Calculations on KBeH3 (C2/m) with hybrid DFT (HSE06) yield a calculated VBM–CBM gap of 5.39 eV.
With DFT (PBE), we obtain for orthorhombic GeB2O5 (C2221) a D_calc of 2.39 g/cc, a ΔE vs. competing phases of -11 meV/atom and an atomization energy per atom of 6.07 eV/atom.